{"formula": "CsRbHgF₆", "sg": "P3m1", "xc": "r2SCAN shifted to the HSE06 gap", "refractive index at 589 nm (across c)": 1.94, "refractive index at 589 nm (along c)": 1.82}